Computed values

With DFT (r2SCAN), we obtain for the Zn_Ge defect in alpha-Ge (at the measured lattice, charge -2) a Bader charge of Ge (mean over 4 atoms 2.4 Å from the defect's centre) of -0.05 e and a Bader charge of Ge (mean over 11 atoms 4.0 Å from the defect's centre) of -0.01 e.